We ran ωB97M-V//ωB97X-D3(BJ) on the gas-phase abstraction Nb(CH3)3Cl2 + CH3 → Nb(CH3)3Cl + CH3Cl and found that its ratio of the Eckart tunneling-corrected to the uncorrected rate constant for the highest TS at 100 °C is 1.4, its ratio of the Eckart tunneling-corrected to the uncorrected rate constant for the highest TS at 200 °C is 1.2, its ratio of the Eckart tunneling-corrected to the uncorrected rate constant for the highest TS at 300 °C is 1.1 and its ratio of the Eckart tunneling-corrected to the uncorrected rate constant for the highest TS at 400 °C is 1.1.